DFT results

compound & space group & system & theory & ionisation energy [eV] \\
\hline
Ba2F6Mg & - & (100) thin film, approximately 8 Å thick, indexed in the ordered unit cell, with Cl on the outermost F sites & DFT (r2SCAN) & 7.45 \\
O3SiSr(010) & Pna21 & 5.6 Å thick film & optB86b-vdW & 5.35 \\
STeW & - & neutral W vacancy (12-fold site) in a sheet, 36-atom supercell & MS0 & 4.91 \\
Br2Zr(10-11) & R-3 & 14.5 Å thick film & DFT (PBEsol) & 4.64 \\
BLaS3(100) & P21/m & 10.0 Å thick film & hybrid DFT (HSE06) & 6.32 \\
BaGe2IrRu(100) & I-4m2 & 8.5 Å thick film & DFT (r2SCAN) & 3.81 \\
Au2BaSe4Si(001) & I222 & 4.1 Å thick film & TM & 5.38 \\
MgPbSSe(11-20) & P-6m2 & 6.0 Å thick film & HISS & 5.47 \\